Simulation summary

Crystal, Symmetry, System, Functional, Result
NbSi, Fm-3m, -, PBEsol+DMFT, largest long-lived d-shell local moment in the paramagnetic state 0.116 Bohr magnetons; maximum equal-time d-shell moment 1.717 Bohr magnetons; mass enhancement factor 1.090
Ba2Au4ZnGaIn2, C222, -, SOGGA, formation energy from the elements -0.49 eV per atom
Ti2Pt2GeSi, R3m, -, B3LYP, calculated E_gap 2.07 eV
Tl2ZrCl4IBr, "Cm, monoclinic", ε_biax = +4.5% in the (001) plane, GGA-PBEsol, mean clamped-ion dielectric constant 4.343; isotropically averaged refractive index n(λ → ∞) 2.084
TaPtS3Se, "P3m1, trigonal", -, HSE06+D3(BJ), formation energy from the elements -0.47 eV per atom
BeAgAuGeO4, "I-4, tetragonal", -, GGA-PBEsol, density of states within about 0.4 eV of the Fermi energy 0.340 states/eV per atom; highest Gamma-point phonon wavenumber of the calculated cell 770.1 1/cm
LuCo2Ge2, "I4/mmm, tetragonal", -3% uniaxial strain parallel to [001], GGA-PBEsol, density of states within about 0.2 eV of the Fermi energy 0.715 states/eV per atom; strain-induced change in total energy 6.948 meV atom⁻¹; uniaxial tensile stress (negative in compression) -4.765 GPa
Ti2TaGe6, "C222, orthorhombic", -, r²SCAN-L, volume 16.0 Å³/atom